DFT results

ωB97X-D3(BJ) predicts that the gas-phase silylation MoBr4 + SiH2Cl2 → Mo(SiHCl2)Br3 + HBr has a length of the first reactant's molybdenum–bromine bond undergoing reaction of 2.36 Å, a Mayer bond order of the reacting Mo-Br bond in the first reactant of 1.17, a Mo Hirshfeld charge (first reactant) of 0.49 e, a reacting H-Si bond distance in reactant 2 of 1.47 Å and a Mayer bond order (MBO) of the reactive H–Si bond in the second reactant of 0.94.
ωB97X-D3(BJ) gives the reactant complex of the gas-phase silylation MoBr4 + SiHCl3 → Mo(SiCl3)Br3 + HBr (triplet) a Mo–Br separation for the bond that undergoes scission in the reaction of 2.38 Å, a Mayer bond order of the Mo–Br bond broken in the reaction of 1.11, a H–Si separation for the bond that undergoes scission in the reaction of 1.46 Å, a Mayer bond order of the H–Si bond broken in the reaction of 0.94, a Mo–Si distance (bond formed in the reaction) of 3.79 Å and a Mayer bond order of the Mo–Si bond formed in the reaction of 0.00.